DD-PBE0 on HSE06 geometries predicts that Zn on B's site in BN (F-43m) (charge 0, spin 1/2, about C3v symmetry, nucleus: N with 3 B at 1.53 Å and 1 Zn at 1.86 Å, with the most spin) has a ¹⁴N Fermi contact hyperfine constant of 16.5 MHz, a ¹⁴N anisotropic hyperfine constant b (A∥ = a + 2b) of 22.5 MHz, a CQ(¹⁴N) of 1.98 MHz and a spin-up minus spin-down electron count in the atom's Voronoi cell of 0.387 electrons.
PBEsol on HSE06 geometries predicts that B replacing Al neighboring Zr replacing Al in wurtzite aluminum nitride (No. 186) (charge -1, spin 1, about Cs symmetry, nucleus: N with 4 Al at 1.87 to 1.91 Å, 3.74 Å from the atom with the most spin, mean of 2 alike) (remark: sensitive to the k-mesh) has a ¹⁴N Fermi contact hyperfine constant of 11.2 MHz, a ¹⁴N anisotropic hyperfine constant b (A∥ = a + 2b) of 0.66 MHz, a CQ(¹⁴N) of 0.31 MHz and a spin-up minus spin-down electron count in the atom's Voronoi cell of 0.044 electrons.
DD-PBE0 on HSE06 geometries gives Bi replacing Si in β-silicon nitride (charge -2, spin 1/2, about Cs symmetry, nucleus: N with 2 Si at 1.66 to 1.67 Å and 1 Bi at 2.39 Å, 2.39 Å from the atom with the most spin, mean of 2 alike) a ¹⁴N Fermi contact hyperfine constant of 27.1 MHz, a ¹⁴N anisotropic hyperfine constant b (A∥ = a + 2b) of 4.30 MHz, a CQ(¹⁴N) of -1.92 MHz and a spin-up minus spin-down electron count in the atom's Voronoi cell of 0.097 electrons.
DD-PBE0 on HSE06 geometries gives Li replacing Ga neighboring Sc replacing Ga in wurtzite gallium(III) nitride (No. 186) (charge 0, spin 1, about Cs symmetry, nucleus: N with 3 Ga at 1.94 to 1.96 Å and 1 Li at 2.22 Å, with the most spin, mean of 2 alike) a ¹⁴N Fermi contact hyperfine constant of 11.5 MHz, a ¹⁴N anisotropic hyperfine constant b (A∥ = a + 2b) of 16.6 MHz, a CQ(¹⁴N) of 3.84 MHz and a spin-up minus spin-down electron count in the atom's Voronoi cell of 0.710 electrons.